Crystal, System, Theory, Remark, Energy of the initial state relative to the neutral site alone and HCl in the gas [eV], Energy of the transition state relative to the neutral site alone and HCl in the gas [eV], Energy of the final state relative to the neutral site alone and HCl in the gas [eV]
regular silicon–oxygen bond near the interface of amorphous SiO2 deposited on amorphous InGaZnO4 (model 2), "2.1 Å into the amorphous SiO2 from interface 1, total charge 0, reaction: Si-O + HCl → Si-Cl + H-O", HSE06, one path at one site in one model; may include a change elsewhere in the stack; not checked against measurements, 1.18, 2.71, 2.33